Calculated properties

1. intermediate formed when ZrF4 undergoes gas-phase ligand exchange with Al(CH3)3 to yield Zr(CH3)F3 and Al(CH3)2F, singlet spin state, old bonds retained alongside the new: ωB97X-D3(BJ) distance between the Al and F atoms that become bonded in the reaction 1.80 Å, bond order (Mayer) of the Al–F bond formed on going from reactants to products 0.65
2. intermediate formed when MoOF4 undergoes gas-phase ligand exchange with Al(CH3)2Cl to yield MoOClF3 and Al(CH3)2F, singlet spin state, old bonds retained alongside the new: ωB97X-D3(BJ) distance between the Al and F atoms that become bonded in the reaction 1.78 Å, bond order (Mayer) of the Al–F bond formed on going from reactants to products 0.63
3. pre-reaction complex of the gas-phase ligand exchange WOF4 + AlH3 → WH(O)F3 + AlH2F, S = 0: ωB97X-D3(BJ) distance between the Al and F atoms that become bonded in the reaction 3.38 Å, bond order (Mayer) of the Al–F bond formed on going from reactants to products 0.00
4. post-reactive complex for AlF3 + AlH3 → AlHF2 + AlH2F (ligand exchange, gas phase), S = 0: ωB97X-D3(BJ) distance between the Al and F atoms that become bonded in the reaction 1.84 Å, bond order (Mayer) of the Al–F bond formed on going from reactants to products 0.56
5. post-reactive complex for RhF6 + Al(CH3)2Cl → RhClF5 + Al(CH3)2F (ligand exchange, gas phase), quartet PES: ωB97X-D3(BJ) distance between the Al and F atoms that become bonded in the reaction 1.66 Å, bond order (Mayer) of the Al–F bond formed on going from reactants to products 1.10
6. intermediate in the aqueous cleavage of the Al-F bond of AlF2(H2O)3-F by HF, 3 further explicit waters, etchant at 1 mol/L, a path on which the metal first binds the new group; at this point: with the bond whole and a new group other than water on the metal: B3LYP-D4/C-PCM Al–F distance to the leaving group 1.744 Å
7. post-reactive complex for WF6 + AlH3 → WHF5 + AlH2F (ligand exchange, gas phase), S = 0: ωB97X-D3(BJ) distance between the Al and F atoms that become bonded in the reaction 1.64 Å, bond order (Mayer) of the Al–F bond formed on going from reactants to products 1.13
8. gas-phase ligand-exchange TS for AlF3 + Zn(C2H5)2 → Al(C2H5)F2 + Zn(C2H5)F, on the S = 0 spin surface: ωB97X-D3(BJ) bond-breaking Al···F distance 1.73 Å, Al–F Mayer BO (bond being broken) 0.78, bond-breaking Zn···C distance 2.39 Å, Zn–C Mayer BO (bond being broken) 0.32, length of the forming Al–C bond 2.01 Å, BO_Mayer(Al–C) of the forming bond 0.77